First-principles data

PET-OMAD-S (machine-learned potential) run on SnPb₉Si₂ (space group P4̄m2) (remark: without LO-TO splitting) finished: top optical phonon = 267 cm⁻¹
r2SCAN+D3(BJ) run on C16H6F4N2O2 (space group P21/c) (remark: without LO-TO splitting) finished: top optical phonon = 3454 cm⁻¹
PET-OMat-S (machine-learned potential) run on Cd4MnSe4Te (space group I-4) (remark: without LO-TO splitting) finished: top optical phonon = 197 cm⁻¹
SevenNet-l3i5+D3(BJ) (machine-learned potential) run on NaHTe (space group P4/nmm) (remark: without LO-TO splitting) finished: top optical phonon = 2150 cm⁻¹
HSEsol run on SrZn₂O₃ (space group Immm) (remark: without LO-TO splitting) finished: top optical phonon = 610 cm⁻¹
rVV10 run on C8H8N2O2 (space group C2/c), at 1.5 GPa (remark: without LO-TO splitting) finished: top optical phonon = 3141 cm⁻¹
PET-MAD-S 1.6 (machine-learned potential) run on Ga₆PAs₂Sb₃ (space group P1) (remark: without LO-TO splitting) finished: top optical phonon = 326 cm⁻¹
PET-OMat-S (machine-learned potential) run on Mo₂S₂SeTe (space group P2₁/m) (remark: doubtful: it relaxed to a cell whose proportions differ from the given one's by over 8%; without LO-TO splitting) finished: top optical phonon = 438 cm⁻¹
SevenNet-0 (machine-learned potential) run on Ni₇Al (space group Fm3̄m) (remark: without LO-TO splitting) finished: top optical phonon = 324 cm⁻¹
DFT (PBEsol) run on Ga2BN3 (space group Imm2), at 5 GPa (remark: without LO-TO splitting) finished: top optical phonon = 939 cm⁻¹
DFT (PBEsol) run on Eu2In6Cd (space group P-3m1) (remark: without LO-TO splitting) finished: top optical phonon = 168 cm⁻¹
PET-OMAD-S (machine-learned potential) run on Nb₂MoWSe₁₀ (space group P4̄m2) (remark: without LO-TO splitting) finished: top optical phonon = 337 cm⁻¹
PET-OMat-S (machine-learned potential) run on Zr4FeGa (space group P4/mcc) (remark: without LO-TO splitting) finished: top optical phonon = 247 cm⁻¹
WC run on CaSn2S3 (space group P-3m1) (remark: without LO-TO splitting) finished: top optical phonon = 259 cm⁻¹
DFT (PBEsol) run on Cs3PoF (space group Pm-3m) (remark: without LO-TO splitting) finished: top optical phonon = 150 cm⁻¹
GFN1-xTB (tight binding) run on SnSi5N8 (space group F-43m) (remark: without LO-TO splitting) finished: top optical phonon = 832 cm⁻¹
PET-OMAD-S+D3(BJ) (machine-learned potential) run on CdGaAlSe₂TeS (space group P1) (remark: without LO-TO splitting) finished: top optical phonon = 435 cm⁻¹
r2SCAN meta-GGA run on Ca₃Ag₃SbP₂ (space group P6̄) (remark: without LO-TO splitting) finished: top optical phonon = 240 cm⁻¹
DFT (PBEsol) run on tetragonal CaTiO3 (space group I4/mcm) (remark: without LO-TO splitting) finished: top optical phonon = 828 cm⁻¹
SevenNet-0 (machine-learned potential) run on Ta₂Ru₄CuNi (space group P4/mmm) (remark: without LO-TO splitting) finished: top optical phonon = 220 cm⁻¹
PET-OMat-S (machine-learned potential) run on La₂PdPtAl₂N₂ (space group P2₁/m) (remark: without LO-TO splitting) finished: top optical phonon = 661 cm⁻¹
rVV10 run on InB₂P₃ (space group P6₃/m) (remark: without LO-TO splitting) finished: top optical phonon = 803 cm⁻¹
DFT (PBEsol) run on CoPtNiGa (space group P4/nmm) (remark: without LO-TO splitting) finished: top optical phonon = 261 cm⁻¹
DFT (PBEsol) run on MgTaRuPt (space group F4̄3m) (remark: without LO-TO splitting) finished: top optical phonon = 315 cm⁻¹